We ran r²SCAN on cubic IrPSe (space group P2_13, no. 198) and found that its magnetic moment is 0.00 μB per atom.

When orthorhombic GaIrZn (space group Pmmm, no. 47) is calculated with r²SCAN, the magnetic moment is 0.00 μB per atom.

When TiMn2Pt (space group F-43m) is calculated with r²SCAN, the magnetic moment is 0.04 μB per atom.

When orthorhombic AsNi4P2Sn (space group Pmn2_1, no. 31) is calculated with r²SCAN, the magnetic moment is 0.00 μB per atom.